First-principles data

hexagonal FeGe (space group P6/mmm), (10-10) surface, 5.7 Å film by DFT (PBE) -> mean nearest-neighbour (NN) spacing 2.428 Å, film thickness t from the outermost nuclear positions 4.364 Å, shortest nearest-neighbor distance 2.395 Å
GaAl4Sb5 (space group Imm2), (100) surface, 6.5 Å film by DFT (r2SCAN) -> mean nearest-neighbour (NN) spacing 2.662 Å, film thickness t from the outermost nuclear positions 4.872 Å, shortest nearest-neighbor distance 2.641 Å
HfTiSi2 (space group P21/m), (010) surface, 7.4 Å film by DFT (PBE) -> mean nearest-neighbour (NN) spacing 2.506 Å, film thickness t from the outermost nuclear positions 5.778 Å, shortest nearest-neighbor distance 2.384 Å
phenacite-type Ge₃N₄, (0001)-oriented surface, 6.2 Å thin film by DFT (PBEsol) -> mean nearest-neighbour (NN) spacing 1.783 Å, film thickness t from the outermost nuclear positions 5.258 Å, shortest nearest-neighbor distance 1.732 Å
ThCu2Si2 (space group I4/mmm), (100) surface, 8.2 Å film by DFT (r2SCAN) -> mean nearest-neighbour (NN) spacing 2.492 Å, film thickness t from the outermost nuclear positions 6.289 Å, shortest nearest-neighbor distance 2.329 Å
HfTa2C3 (space group P-3m1), (10-10) surface, 5.5 Å film by DFT (PBEsol) -> mean nearest-neighbour (NN) spacing 2.039 Å, film thickness t from the outermost nuclear positions 4.325 Å, shortest nearest-neighbor distance 1.984 Å
B19 MoPt, (100)-oriented surface, 9.0 Å thin film by DFT (PBE) -> mean nearest-neighbour (NN) spacing 2.673 Å, film thickness t from the outermost nuclear positions 6.747 Å, shortest nearest-neighbor distance 2.642 Å
FeNiB (iron nickel boride) (space group Ima2), (010)-oriented surface, 10.0 Å thin film by DFT (PBEsol) -> mean nearest-neighbour (NN) spacing 2.041 Å, film thickness t from the outermost nuclear positions 9.015 Å, shortest nearest-neighbor distance 1.911 Å
Th2CoN3 (space group Immm), (100) surface, 5.3 Å film by DFT (PBEsol) -> mean nearest-neighbour (NN) spacing 2.063 Å, film thickness t from the outermost nuclear positions 3.396 Å, shortest nearest-neighbor distance 1.875 Å
YVAs₄ (yttrium vanadium arsenide) (space group Pmn2₁), (100)-oriented surface, 5.3 Å thin film by DFT (LDA) -> mean nearest-neighbour (NN) spacing 2.513 Å, film thickness t from the outermost nuclear positions 4.043 Å, shortest nearest-neighbor distance 2.386 Å
Co₃Si₂ (cobalt silicide) (space group P6̄m2), (112̄0)-oriented surface, 7.5 Å thin film by DFT (PBEsol) -> mean nearest-neighbour (NN) spacing 2.263 Å, film thickness t from the outermost nuclear positions 5.917 Å, shortest nearest-neighbor distance 2.151 Å
beta-SiZr, (110)-oriented surface, 13.9 Å thin film by DFT (PBEsol) -> mean nearest-neighbour (NN) spacing 2.559 Å, film thickness t from the outermost nuclear positions 12.47 Å, shortest nearest-neighbor distance 2.418 Å
TiMoGe₂ (titanium molybdenum germanide) (space group P6̄m2), (010)-oriented surface, 7.6 Å thin film by DFT (PBE) -> mean nearest-neighbour (NN) spacing 2.583 Å, film thickness t from the outermost nuclear positions 6.249 Å, shortest nearest-neighbor distance 2.488 Å
Li₂CrO₃ (lithium chromium oxide) (space group Cc), (010)-oriented surface, 8.4 Å thin film by DFT (PBE) -> mean nearest-neighbour (NN) spacing 1.827 Å, film thickness t from the outermost nuclear positions 9.111 Å, shortest nearest-neighbor distance 1.610 Å
monoclinic InSe, 2D form, 3L by r2SCAN+D3(BJ) -> mean nearest-neighbour (NN) spacing 2.667 Å, vertical distance between the top and bottom atoms 12.69 Å
KAlTe2 (space group I4/mcm), (101) surface, 8.0 Å film by DFT (PBEsol) -> mean nearest-neighbour (NN) spacing 2.795 Å, film thickness t from the outermost nuclear positions 6.668 Å, shortest nearest-neighbor distance 2.465 Å
In2AlNP2 (space group P3m1), (11-20) surface, 5.8 Å film by DFT (PBEsol) -> mean nearest-neighbour (NN) spacing 2.231 Å, film thickness t from the outermost nuclear positions 4.689 Å, shortest nearest-neighbor distance 2.074 Å
LiZnP (space group F-43m), (110) surface, 14.2 Å film by DFT (PBE) -> mean nearest-neighbour (NN) spacing 2.452 Å, film thickness t from the outermost nuclear positions 12.58 Å, shortest nearest-neighbor distance 2.365 Å
YLuN₂ (yttrium lutetium nitride) (space group P4/mmm), (110)-oriented surface, 7.1 Å thin film by DFT (LDA) -> mean nearest-neighbour (NN) spacing 2.298 Å, film thickness t from the outermost nuclear positions 4.728 Å, shortest nearest-neighbor distance 2.254 Å
HfNbAlC (hafnium niobium aluminum carbide) (space group P3̄m1), (112̄0)-oriented surface, 8.0 Å thin film by DFT (PBE) -> mean nearest-neighbour (NN) spacing 2.310 Å, film thickness t from the outermost nuclear positions 6.452 Å, shortest nearest-neighbor distance 2.080 Å
stishovite (O₂Si), (100)-oriented surface, 18.9 Å thin film by DFT (PBEsol) -> mean nearest-neighbour (NN) spacing 1.752 Å, film thickness t from the outermost nuclear positions 18.59 Å, shortest nearest-neighbor distance 1.692 Å
Cd₃S₂Te (space group P3̄m1), (112̄0)-oriented surface, 4.0 Å thin film by DFT (PBE) -> mean nearest-neighbour (NN) spacing 2.515 Å, film thickness t from the outermost nuclear positions 3.460 Å, shortest nearest-neighbor distance 2.337 Å
Ta₂O₅ (tantalum oxide) (space group Pmmn), (010)-oriented surface, 13.0 Å thin film by DFT (PBEsol) (remark: doubtful: the cell's symmetry or starting geometry may have kept it from a lower structure) -> mean nearest-neighbour (NN) spacing 1.927 Å
intermetallic AuGa (space group Pnma), (001)-oriented surface, 12.9 Å thin film by DFT (PBE) -> mean nearest-neighbour (NN) spacing 2.651 Å, film thickness t from the outermost nuclear positions 11.70 Å, shortest nearest-neighbor distance 2.617 Å
intermetallic Ta₂WMo₂ (space group Fmmm), (010)-oriented surface, 9.1 Å thin film by DFT (PBEsol) -> mean nearest-neighbour (NN) spacing 2.703 Å, film thickness t from the outermost nuclear positions 6.909 Å, shortest nearest-neighbor distance 2.670 Å
intermetallic PdPb₂ (space group I4/mcm), (101)-oriented surface, 6.8 Å thin film by DFT (PBE) -> mean nearest-neighbour (NN) spacing 2.837 Å, film thickness t from the outermost nuclear positions 5.023 Å, shortest nearest-neighbor distance 2.786 Å
Sn₂MgO₃ (tin magnesium oxide) (space group Cmme), 2D form, 1 monolayer by rev-vdW-DF2 -> mean nearest-neighbour (NN) spacing 2.115 Å, vertical distance between the top and bottom atoms 2.288 Å, lattice parameter along the a axis 5.470 Å, b lattice parameter 16.42 Å
intermetallic AuCuSn₂ (space group Imm2), (010)-oriented surface, 5.3 Å thin film by DFT (PBE) -> mean nearest-neighbour (NN) spacing 2.681 Å, film thickness t from the outermost nuclear positions 4.774 Å, shortest nearest-neighbor distance 2.453 Å
Sn2GePb (space group P3m1), (11-20) surface, 4.6 Å film by DFT (PBE) -> mean nearest-neighbour (NN) spacing 2.735 Å, film thickness t from the outermost nuclear positions 3.452 Å, shortest nearest-neighbor distance 2.656 Å
YCl (space group R-3m), sheet, 2 layers by r2SCAN+D3(BJ) -> mean nearest-neighbour (NN) spacing 2.765 Å, vertical distance between the top and bottom atoms 15.64 Å, average interlayer spacing 9.316 Å
Pb₅S₂Se₂Te (space group R3̄m), (112̄0)-oriented surface, 6.5 Å thin film by DFT (PBEsol) -> mean nearest-neighbour (NN) spacing 2.827 Å, film thickness t from the outermost nuclear positions 4.582 Å, shortest nearest-neighbor distance 2.641 Å
β-PtI2 (space group P21/c), (001) surface, 10.2 Å film by DFT (PBEsol) -> mean nearest-neighbour (NN) spacing 2.597 Å, film thickness t from the outermost nuclear positions 10.13 Å, shortest nearest-neighbor distance 2.578 Å